## bare Co(0001), recoil ejection of Co from the surface, kick 50° from the outward normal at a random open azimuth to the Co atom, which has 9 Co-Co bonds to the surface and is outermost, 0.63 nm² cell at 0 K
r2SCAN molecular dynamics results
remark: this method missed its lab check on differences between elements' cohesive energies; it probably has to squeeze past another atom; a weaker kick sends it skimming sideways, and might free it in the end; from the kinematics of one elastic head-on hit from behind, so not a sputtering threshold
min. He ion impact energy for threshold recoil: 34.8 eV
min. Ne ion impact energy for threshold recoil: 10.9 eV
min. Ar ion impact energy for threshold recoil: 8.61 eV
min. Kr ion impact energy for threshold recoil: 8.55 eV
min. Xe ion impact energy for threshold recoil: 9.69 eV
critical electron-beam energy for recoil ejection: 188 keV

## (110) face of silicon with every top atom singly terminated by hydrogen and a subsequent HF loading of 3.2 nm⁻², recoil ejection of H from the surface, hydrogen at a depth of 0.03 Å from the slab's highest atom, attached through 1 H–Si bond, recoiling perpendicularly outward, 0 K, 1.25 nm² cell
r2SCAN molecular dynamics results
remark: this method missed its lab check on differences between elements' cohesive energies; from the kinematics of one elastic head-on hit from behind, so not a sputtering threshold
min. He ion impact energy for threshold recoil: 6.62 eV
min. Ne ion impact energy for threshold recoil: 23.5 eV
min. Ar ion impact energy for threshold recoil: 44.3 eV
min. Kr ion impact energy for threshold recoil: 90.6 eV
min. Xe ion impact energy for threshold recoil: 141 eV
critical electron-beam energy for recoil ejection: 1.95 keV